Simulation summary

With GFN1-xTB (tight binding), we obtain for ST12 Ge a relative energy (diamond lattice taken as zero) of 152.0 meV atom⁻¹.
Calculations on graphite (C) [P63/mmc] (started as P63/mmc) with TM (remark: doubtful: it includes the strain energy of another functional's geometry) yield a relative energy (diamond lattice taken as zero) of -39.32 meV atom⁻¹.